Calculated properties

With PET-MAD-S 1.6 (machine-learned potential), we obtain for neutral C in an interstitial position (C(i)) in monoclinic Ag5Al7 (Pm) (Al-rich case, periodic cell with 24 atoms) an E_f of 1.3 eV.

With GGA-PBEsol, we obtain for neutral N in an interstitial position (N(i)) in tetragonal SrPdRhGe2 (P4/nmm) (30-atom simulation cell, with respect to the elemental phases) (remark: doubtful) an E_f of 0.8 eV.

Calculations on neutral O in an interstitial position (O(i)) in orthorhombic In2GaP3 (Pmn21) (24-atom simulation cell, with respect to the elemental phases) with TM (remark: doubtful: it includes the strain energy of another functional's geometry) yield an E_f of -1.6 eV.

With HSE06, we obtain for a neutral Ca vacancy (V(Ca)) in tetragonal CaRh2GeP (I4mm) (25-atom simulation cell, with respect to the elemental phases) (remark: doubtful: it includes the strain energy of another functional's geometry) an E_f of 2.8 eV.

With r2SCAN+D3(BJ), we obtain for a neutral O vacancy (next to 4 Mg) in Mg3Sn2ZnO6 (Pm) (24-atom cell, from the pure elements) an E_f of 6.0 eV.

With LDA, we obtain for a neutral S vacancy (V(S)) in orthorhombic InGaSSe (Pmn21) (32-atom simulation cell, with respect to the elemental phases) (remark: doubtful: it includes the strain energy of another functional's geometry) an E_f of 2.6 eV.

Calculations on neutral Li in an interstitial position (Li(i)) in trigonal HfVBr6 (P-31m) (24-atom simulation cell, with respect to the elemental phases) with MACE-MPA-0+D3(BJ) (machine-learned potential) yield an E_f of -1.4 eV.

With r²SCAN, we obtain for a neutral P self-interstitial (P(i)) in rhombohedral Sr2Pt6BP (R-3m) (30-atom simulation cell, with respect to the elemental phases) an E_f of 0.6 eV.

Calculations on a neutral W-on-Ta antisite in TaW5 (C2/m) (36-atom cell, Ta-rich) with r²SCAN yield an E_f of 0.4 eV.

With rev-vdW-DF2, we obtain for neutral H in an interstitial position (H(i)) in monoclinic CaLa2Ru (C2/m) (24-atom simulation cell, with respect to the elemental phases) (remark: doubtful: it includes the strain energy of another functional's geometry) an E_f of -0.3 eV.

With GGA-PBEsol, we obtain for a neutral Cd self-interstitial (Cd(i)) in orthorhombic TlCdSb (Pnma) (24-atom simulation cell, with respect to the elemental phases) an E_f of 1.1 eV.

With HSE06, we obtain for neutral H in an interstitial position (H(i)) in C14 Be2W (Be-rich case, periodic cell with 36 atoms) (remark: doubtful: it includes the strain energy of another functional's geometry) an E_f of 0.6 eV.